## monoclinic ZrO2 (space group P21/c), Ca on Zr's site next to Cl on O's site, charge 0, spin 1/2, on the O site with 3 Zr at a mean 2.09 Å, about C1 symmetry, nucleus: Zr with 7 O at 2.07 to 2.29 Å and 1 Cl at 2.87 Å, 2.13 Å from the atom with the most spin
PBEsol on HSE06 geometries results
remark: this charge is never the stable one; the isotropic part lacks core polarization
axial ⁹¹Zr hyperfine coupling b (A∥ = a + 2b): -0.29 MHz

## ordered Hf0.5Zr0.5O2 (space group #7), aluminum atom occupying a zirconium lattice site adjacent to an yttrium atom occupying a hafnium lattice site, polar orthorhombic phase, Hf and Zr in alternate (001) planes, charge -1, spin 1/2, about C1 symmetry, nucleus: Zr with 7 O at 2.02 to 2.40 Å, 2.4 Å from the atom with the most spin
r2SCAN on HSE06 geometries results
remark: this charge is never the stable one; the isotropic part lacks core polarization; in a test radical the isotropic part was over 25% off the all-electron value
axial ⁹¹Zr hyperfine coupling b (A∥ = a + 2b): -0.25 MHz